DFT results

At the HSE level, substitutional Fe on the La site in hexagonal La2O3 (charge +2, spin 7/2, about Cs symmetry, nucleus: La with 7 O at 2.34 to 2.72 Å, 3.41 Å from the atom with the most spin, mean of 2 alike) (remark: hardly checked against measurements for such a metal; the isotropic part lacks core polarization) shows an isotropic hyperfine constant a_iso of ¹³⁹La of 4.03 MHz and a lanthanum-139 axial hyperfine parameter b (with A∥ = a + 2b) of 0.54 MHz.
According to r²SCAN on r²SCAN+rVV10 geometries, an unsupported (111) nanosheet comprising 6 cationic layers of orthorhombic Pca21-ZrO2 (polar axis c, OH⁻ and H⁺ added on the positive and negative faces (1 × each), co-doped 2 Gd for Zr and 1 O vacancy per 46 Å² cell, dopants in the positive face's top cation layer) (remark: not checked against measurements; includes a lasting rearrangement of the host) has a dopant formation energy with bixbyite Gd2O3 as source and monoclinic ZrO2 as sink of -0.863 eV per Gd.